| crystal | space group | case | functional | result |
|---|---|---|---|---|
| ZnMgSi₂As₄ | I4̄ | temperature: 600, bands: hse06, carriers: holes, doping: 19 | AMSET without the carriers' screening of phonons (r2SCAN's bands fitted to HSE06's, without spin-orbit coupling) | μp at 600 K from AMSET 72 cm² V⁻¹ s⁻¹; μh (AMSET, 600 K, second-best axis) 65 cm² V⁻¹ s⁻¹; polar optical phonon (POP) fraction of intrinsic hole scattering at 600 K 90 %; 1/τ_POP (holes, pure crystal, 600 K) 44.0 per ps; AMSET-calculated mobility at 600 K for a hole concentration of 10¹⁹ cm⁻³ 46 cm² V⁻¹ s⁻¹; p-type conductivity at p = 10¹⁹ cm⁻³ and 600 K (AMSET) 74 S/cm |
| Ni₄Pr₃Si₄ | Immm | - | r2SCAN, with independent particles | extinction coefficient κ of the film at a wavelength of 193 nm 2.12; 193 nm refractive index (RI) of the film 1.79; film thickness required to reach an optical density of 3 at 193 nm 50 nm |